Calculations on Mo6C2AsP in Amm2 with HISS yield a density of states within about 0.4 eV of the Fermi level of 0.499 states/eV per atom.
With TASK, we obtain for Ca₂AgGa₆Sn in P4̄m2 a density of states within about 0.4 eV of the Fermi level of 0.188 states/eV per atom.
With DFT-PBEsol, we obtain for Al-site Zn (Zn_Al) in In₃Al₂P₅ in C2/m (1 of 6 replaced) a density of states within about 0.4 eV of the Fermi level of 0.446 states/eV per atom.
With DFT-PBEsol, we obtain for In-site Tl (Tl_In) in La₃InO in R3̄m (1 of 7 replaced) a density of states within about 0.4 eV of the Fermi level of 0.710 states/eV per atom.
With DFT-HSE06, we obtain for a neutral N interstitial defect (Nᵢ) in La₃Ir₄P₄ in Immm (supercell size: 33 atoms) a density of states within about 0.4 eV of the Fermi level of 0.269 states/eV per atom.
Calculations on a neutral Nb interstitial (Nbᵢ) in Nb₁₀Sn₇ in P3̄1m (supercell size: 34 atoms) with HSE03 yield a density of states within about 0.4 eV of the Fermi level of 0.511 states/eV per atom.
Calculations on Zn-site Ag (Ag_Zn) (next to 3 In and 6 Sc) in ScZnIn in P31m (1 of 9 replaced) with DFT (LDA) yield a density of states within about 0.4 eV of the Fermi level of 0.654 states/eV per atom.
With DFT-r2SCAN, we obtain for TiCuSn4 in P4/mcc a density of states within about 0.4 eV of the Fermi level of 0.601 states/eV per atom, a shear modulus (Hill average) of 26.61 GPa, a Young's modulus (Hill average) of 71.88 GPa, an elastic constant C11 of 134.3 GPa, an elastic constant C12 of 57.24 GPa and an elastic constant C13 of 51.71 GPa.
With DFT-PBEsol, we obtain for Pt-site Al (Al_Pt) (site 3 of 4) in Fe₂Pt₉Au in P4/mmm (1 of 36 replaced) a density of states within about 0.4 eV of the Fermi level of 0.914 states/eV per atom, a spin polarisation near the Fermi level of -24.42 %, a net spin moment of the cell of 34.33 μB and a largest spin moment on one atom of 3.261 μB.
With DFT-PBEsol, we obtain for Hg-site Ga (Ga_Hg) in EuHgSnS₄ in Ama2 (1 of 4 replaced) a density of states within about 0.4 eV of the Fermi level of 1.299 states/eV per atom, a spin polarisation near the Fermi level of 94.48 %, a net spin moment of the cell of 27 μB and a largest spin moment on one atom of 6.710 μB.
Calculations on Pb substituting for Nb (14-fold site) in Ta4Nb3V in P4/mmm (1 in 12) with DFT-r2SCAN yield a density of states within about 0.4 eV of the Fermi level of 1.191 states/eV per atom.
Calculations on Bi-site Ge (Ge_Bi) in LaYBi₂ in R3̄m (1 of 14 replaced) with DFT-HSE06 yield a density of states within about 0.4 eV of the Fermi level of 0.182 states/eV per atom.
With HSE06+D3(BJ), we obtain for I substituting for Te (site 1 of 3) in ZrTe3 in P21/m (1 in 24) a density of states within about 0.4 eV of the Fermi level of 0.212 states/eV per atom.
Calculations on B-site N (N_B) in AlB2-type titanium diboride (1 of 16 replaced) with DFT-PBEsol yield a density of states within about 0.4 eV of the Fermi level of 0.249 states/eV per atom.
Calculations on a neutral Rh vacancy (V_Rh) in ScHfIrRh in F4̄3m (supercell size: 32 atoms) with r²SCAN+SOC yield a density of states within about 0.4 eV of the Fermi level of 0.527 states/eV per atom.
With DFT (LDA), we obtain for CoNiSi₄ in Pmmn a density of states within about 0.4 eV of the Fermi level of 0.200 states/eV per atom.